Simulation summary

When KIn5Te6 (P-3m1) (spin-orbit: if heavy) is calculated with the bands' velocities (r²SCAN, with PBEsol's spin-orbit correction), the unscreened free-carrier plasma energy (r2SCAN meta-GGA, any SOC correction included) is 3.75 eV.

When the (10-13) face of CaSiTeO6 (P-31c) is calculated with DFT-r2SCAN (remark: may be polar), the E_surf is 1.34 J/m2.